## K2LiVO4 [P21/c], temperature: 300
Boltzmann equation in r2SCAN results
isotropic average of the lattice thermal conductivity at 300 K at the r2SCAN level: 0.78 W/(m·K)
κ_lat along the lowest-conductivity axis (T = 300 K, BTE, r²SCAN): 0.61 W/(m·K)
κph anisotropy ratio (max/min, 300 K, r2SCAN-BTE): 1.42
average phonon linewidth-to-frequency ratio at 300 K from the Boltzmann transport equation with r2SCAN: 7.60 %
proportion of κL due to wave-like phonon tunnelling at 300 K (Boltzmann equation, r2SCAN): 53.00 %

## Gd3ScO6 [Cmc21]
derived from displacements and Berry phases for the dielectric response (r2SCAN) results
average polar-mode frequency ⟨ω⟩: 204 cm⁻¹